crystal	space group	functional	remark	mixing enthalpy with respect to Pm-3m PbNbO3 and Pm-3m PbZrO3 [meV/atom]
NbZrPb2O6	Fm-3m	r²SCAN	doubtful: the cell and its end members may not have kept one structure	14.05